Compound & System & Method & Remark & Bader charge of O (ground state) [e] & Bader charge of O (with the core hole, counting its charge) [e] \\
\hline
hydroxyl-terminated monoclinic HfO₂ (-111) (terminal OH: 2.3 nm⁻², bridging OH: 2.3 nm⁻², H₂O: 2.3 nm⁻²) & surface O atom (bonded to 3 Hf, and to Ta of the adsorbate; 1.2 Å below the adsorbate-free surface's top heavy atom) beside the adsorbed product of the step O-H* + Ta(NMe2)5 → O-Ta(NMe2)4* + HNMe2, adsorption density 0.76 nm⁻² & r2SCAN on r2SCAN+rVV10 geometries & the product may have lower forms & -1.37 & -0.84 \\